Simulation summary

At the LAK on r2SCAN geometries level, a Zn atom (bonded to 5 O at 1.93 to 2.34 Å) in amorphous Ga-Zn oxide (Ga:Zn = 1:5) (defect-free, quenched sample 2) (remark: such values missed their lab check; a learned potential made the glass) shows a QCC C_Q for Zn-67 of -31.5 MHz.

According to r2SCAN+rVV10//rev-vdW-DF2, the reaction RhH(PF3)4(g) + AlH(CH3)2(g) → RhAl(s) + 4 PF3(g) + 2 CH4(g) (remark: this method missed its lab check, putting depositions too far uphill) has a reaction energy from total electronic energies of -1.49 eV, a ΔG$_{rxn}$ (200 °C, each gas at 1 bar) of -4.07 eV, a ΔG$_{rxn}$ (300 °C, each gas at 1 bar) of -4.60 eV and a ΔG$_{rxn}$ (400 °C, each gas at 1 bar) of -5.10 eV.

At the r2SCAN+rVV10 level, Mo(CO)6 adsorbed on a full inhibitor layer of trimethoxy(phenyl)silane (bound by SiPh(OMe)3 → SiC9H13O3* + ½ H2; 1.3 per nm²), less one molecule per cell, on pristine Mo(110) (surface cell area 1.54 nm²) (remark: the adsorbed molecule has taken so much charge that it has all but reacted) shows a minimum interatomic distance between C of the adsorbed molecule and Mo of the substrate surface of 2.11 angstrom, a precursor Mo height relative to the top of the undisturbed layer (highest heavy atom) of -2.8 angstrom and a Bader net charge of the adsorbate of -3.47 e.

According to ωB97M-V//ωB97X-D3(BJ), the gas-phase dissociation ZrCl2(OtBu) → ZrCl(OtBu) + Cl (remark: not checked against measurements; a ground state's spin is unsure) has a bond cleavage energy at 0 K of 5.44 eV.